Simulation summary

1. cubic Y$_2$O$_3$ [No. 206], Mn interstitial: DD-RSH-CAM (remark: a lower state may be missing; less sure for a partly filled d or f shell; the host's gap may be too wide; this method missed its lab check) transition level above valence band (+1/0) 6.20 eV, transition level below conduction band (+1/0) 0.88 eV